Calculated properties

When PtNi (space group #10) is calculated with PET-OMat-S (machine-learned potential), the average volume per atom is 13 Å³ per atom. We ran r²SCAN on a (1 1 1)-oriented surface of L12 Pt3Cr (space group #221) (film thickness 6.7 Å) (remark: doubtful) and found that its surface formation energy is 1.9 J m-2. We ran HSE on the (110) surface of Co2NiGa3 (space group P4/mmm) (7.9 Å film) and found that its density of states within about 0.2 eV of the Fermi energy is 0.285 states/eV per atom, its spin polarization ratio near the Fermi energy is 10.65 % and its maximum local spin moment is 1.863 μB. When a (11-20)-oriented surface of AuAgBa2As2 (space group #187) (film thickness 9.1 Å) is calculated with r²SCAN, the electron affinity is 2.8 eV. When a (0 1 0)-oriented surface of alpha-IrLi2O3 (space group #12) (film thickness 12.6 Å) is calculated with HISS+SOC (remark: doubtful: this k-mesh is coarse for a metal), the E_vac − E_VBM is 6.9 eV. We ran SevenNet-0 (machine-learned potential) on SnBa2O4 (space group #40) and found that its bulk modulus B is 51 GPa. We ran OFR2 on Pb4Ag (space group #68) and found that its density of states within about 0.4 eV of the Fermi energy is 0.484 states/eV per atom. When a (10-10)-oriented surface of Hf6Sb2As (space group #189) (film thickness 6.5 Å) is calculated with PET-OMat-S (machine-learned potential), the surface formation energy is 1.3 J m-2. We ran GGA-PBEsol on Sn2InNi8 (space group #71) and found that its average volume per atom is 13 Å³ per atom. When Sn2CdPbTe4 (space group #12) is calculated with PET-OMat-S (machine-learned potential), the bulk modulus B is 40 GPa. When Sn6V6La (space group #191) is calculated with r²SCAN, the density of states within about 0.4 eV of the Fermi energy is 0.605 states/eV per atom. We ran GGA-PBEsol on the neutral vanadium vacancy (Vac_V) in TaVO4 (space group #13) (24-atom supercell) and found that its density of states within about 0.4 eV of the Fermi energy is 0.322 states/eV per atom, its spin polarization ratio near the Fermi energy is 93.75 %, its net spin magnetization integrated over the cell is 3 μB and its maximum local spin moment is 1.162 μB.